Simulation summary

formula & functional & remark & substitution energy (Zr taken from solid Zr, Cu returned to solid Cu) [eV] & segregation energy (from the like site 4.1 Å deep, negative if this site is favored) [eV] \\
\hline
single zirconium solute atom on a substitutional site 2.1 Å below the (111) surface of copper & RPBE on rescaled rev-vdW-DF2 geometries & the same calculation in rev-vdW-DF2 missed its lab check on pure metals & 0.32 & -0.11 \\